tin diffusing through bulk rhodium; DFT (PBEsol) (remark: the same calculation in r2SCAN missed its lab check); Q (formation + migration): 3.75 eV
B diffusion along the coincidence-site-lattice interface between Rh(111) and Al-terminated α-Al₂O₃(0001), matched at 3:1 surface cells, rotated by 30°, Al2O3 strained by -2.2% and -2.2%; DFT (PBEsol) (remark: the same calculation in r2SCAN missed its lab check; an idealized interface; the cell's two interfaces act on each other across the thin layer); Q along [1̄01] (formation + migration): 1.48 eV; Q along [12̄1] (formation + migration): 1.48 eV
H diffusion along the Σ5 (310)[001] symmetric tilt grain boundary in bcc Mo; r2SCAN meta-GGA (remark: this method missed its lab check); Q along [001] (formation + migration): 0.41 eV; Q along [13̄0] (formation + migration): 0.45 eV; activation energy difference relative to bulk diffusion, along the easiest direction: 0.24 eV; Ea,gb(min) − Ea,bulk + ΔE_seg: -0.53 eV
phosphorus diffusion along the (202̄1)[12̄10] symmetric tilt grain boundary in hexagonal close-packed ruthenium; RPBE (remark: the same calculation in r2SCAN missed its lab check); Q along [12̄10] (formation + migration): 2.36 eV; Q along [101̄4̄] (formation + migration): 3.90 eV; activation energy difference relative to bulk diffusion, along the easiest direction: -0.99 eV; Ea,gb(min) − Ea,bulk + ΔE_seg: -2.27 eV
nitrogen diffusion along the (101̄1)[12̄10] symmetric tilt grain boundary in hexagonal close-packed titanium; r2SCAN meta-GGA (remark: this method missed its lab check); Q along [12̄10] (formation + migration): 2.17 eV; Q along [101̄2̄] (formation + migration): 2.49 eV; activation energy difference relative to bulk diffusion, along the easiest direction: -0.34 eV; Ea,gb(min) − Ea,bulk + ΔE_seg: -0.40 eV
Ga diffusion along the coincidence interface of Ru(0001) with Ti-terminated TiN(111), matched at 16:13 surface cells, rotated by 13.9°, TiN strained by 0.3% and 0.3%; RPBE (remark: the same calculation in r2SCAN missed its lab check; an idealized interface); Q along [21̄1̄0] (formation + migration): 3.37 eV; Q along [011̄0] (formation + migration): 3.37 eV; activation energy difference relative to bulk diffusion, along the easiest direction: -0.99 eV; Ea,gb(min) − Ea,bulk + ΔE_seg: -1.48 eV